1. W at the Cu(111)/TaN(0001) coincidence interface with N-terminated WC-type TaN, one solute atom per 0.66 nm², matched at 4:3 surface cells, rotated by 30°, TaN strained by -0.6% and -0.6%: DFT (r2SCAN) (remark: this method missed its lab check; an idealized interface, with no sites tried inside the TaN; the two sides sheared, so it depends on the coverage; the fracture surfaces are metastable) Rice-Wang strengthening energy per solute atom (positive = strengthening, negative = embrittling), solute remaining on the Cu surface 2.34 eV, Δ(2γ_int), solute on the Cu fracture surface 0.56 J m-2